Calculated properties

Crystal & Symmetry & Method & Result \\
\hline
CaSc2Au4In & R-3m & r²SCAN & mean atoms-in-molecules (AIM) charge on Ca 1.39 e; mean atoms-in-molecules (AIM) charge on Sc 1.64 e; mean atoms-in-molecules (AIM) charge on Au -1.29 e; mean atoms-in-molecules (AIM) charge on In 0.47 e \\
Ag$_2$HgGeTe$_2$Se$_2$ & Fmm2 & r2SCAN+rVV10 & Ge 4p electron count per atom (filled states) 2.3; Te 5s electron count per atom (filled states) 1.8; occupied Te 5s band center relative to the Fermi level -11.52 eV; Te 5p electron count per atom (filled states) 4.5; occupied Te 5p band center relative to the Fermi level -2.84 eV; Se 4p electron count per atom (filled states) 4.7 \\
C$_{12}$H$_8$CuN$_5$S$_2$ & P$\bar{1}$ & r2SCAN+rVV10 & stiffness matrix element C$_{11}$ 39.3 GPa; stiffness matrix element C$_{12}$ 12.3 GPa; stiffness matrix element C$_{13}$ 5.9 GPa; stiffness matrix element C$_{22}$ 20.6 GPa; stiffness matrix element C$_{23}$ 9.4 GPa; stiffness matrix element C$_{33}$ 20.9 GPa \\
BaRuAl$_4$ & Pmma & r²SCAN & real part of the dielectric function at 633 nm 3.6; imaginary dielectric function ε$_2$(633 nm) 14 \\